First-principles data

B3LYP-D4/C-PCM run on the first transition state in the aqueous oxidation of the Si-Ge bond of Si(GeH3)(OH)2-GeH3 (a cluster model of SiGe) by H2O2, 6 further explicit waters, etchant at 1 mol/L, multistep oxidation; at this point: Si-O forms and H transfer finished: Si-Ge distance (bond to the leaving group) = 2.407 Å, magnitude of the imaginary frequency = 479 cm-1, Si-O distance (forming bond) = 1.994 Å, angle between the forming bond and the bond to the leaving group = 87 degrees